Within HSE06, L12 Pd₃Ti (ε_biax = -1% in the (111) plane) is found to have an average DOS within approximately ±0.2 eV of the Fermi level of 0.248 states/eV per atom and a mean Fermi velocity ⟨v_F⟩ of 4.064 10⁵ m/s. Within AM05, VGe₂ (vanadium digermanide) [No. 180] is found to have an average DOS within approximately ±0.2 eV of the Fermi level of 0.644 states/eV per atom. AgAu₃ [No. 25] was studied in PBEsol+SOC (remark: doubtful), where its average DOS within approximately ±0.2 eV of the Fermi level equals 0.333 states/eV per atom. Li2CaAg2As2 [R-3m] (+1.5% uniaxial strain along [0001]) was studied in mBEEF, where its average DOS within approximately ±0.2 eV of the Fermi level equals 0.095 states/eV per atom, its energy relative to the unstrained structure equals 1.192 meV atom⁻¹ and its uniaxial normal stress (compression negative) equals 1.320 GPa.